DFT results

Crystal  Case  Theory  Remark  Result
amorphous HfO2 with 6.7 OH groups/nm²  Si atom (bonded to 2 H, and to 2 O and 2 Hf of the surface) of intact adsorbed SiH2, θ = 0.84 nm⁻²  HSE06 ΔSCF on r2SCAN+rVV10 geometries  its lab check passed, but had no case like this; one small patch, and a learned potential made the glass; at best metastable, as a reacted form is lower; a bond of the surface opens  Si 2p3/2 binding energy (referenced to the vacuum level of the adsorbate-free surface, calibrated to one measured line) 105.18 eV
(2×1)-reconstructed Si(100) surface with one Si–NH2 and one Si–H per dimer, all Si–NH2 on the same side of the row  Si atom (in SiH3; bonded to 3 H, and to N of the surface) of reacted Si2H6 (split into H5NSi (with NH2 from the slab, with no bond to the surface) and SiH3 (on Si)), θ = 0.85 nm⁻²  PBEsol ΔSCF on r2SCAN+rVV10 geometries  its lab check passed, but had no case like this; other products may be lower  Si 2p3/2 binding energy (referenced to the vacuum level of the adsorbate-free surface, calibrated to one measured line) 105.32 eV; silicon 2p3/2 core-electron binding energy shift (ΔCEBE) from the same level in the substrate 1.93 eV
clean β-Si3N4(0001) surface  surface Si atom (bonded to 3 N, and to N of the adsorbate; 0.4 Å below the adsorbate-free surface's top heavy atom) beside intact adsorbed N2, θ = 0.67 nm⁻²  r2SCAN ΔSCF on r2SCAN+rVV10 geometries  its lab check passed, but had no case like this; the surface is metastable, as it has a lower form  Si 2p3/2 binding energy (referenced to the vacuum level of the adsorbate-free surface, calibrated to one measured line) 107.54 eV; silicon 2p3/2 core-electron binding energy shift (ΔCEBE) from the same level in the substrate 0.73 eV; Si 2p3/2 core-level shift excluding final-state screening, relative to the same line of the substrate 0.64 eV; Si 2p3/2 final-state shift vs. the substrate line 0.09 eV
hydrogen-passivated Si0.5Ge0.5(100)-2×1 surface (one H on each dimer atom)  surface Si atom (bonded to 3 Ge, and to Ti of the adsorbate; level with the adsorbate-free surface's top heavy atom) beside the adsorbed product of the step Si-H* + TiCl4 → Si-TiCl3* + HCl, θ = 0.82 nm⁻²  HSE06 ΔSCF on r2SCAN+rVV10 geometries  its lab check passed, but had no case like this; one random arrangement of the alloy; the product may have lower forms  Si 2p3/2 binding energy (referenced to the vacuum level of the adsorbate-free surface, calibrated to one measured line) 103.87 eV; silicon 2p3/2 core-electron binding energy shift (ΔCEBE) from the same level in the substrate -0.13 eV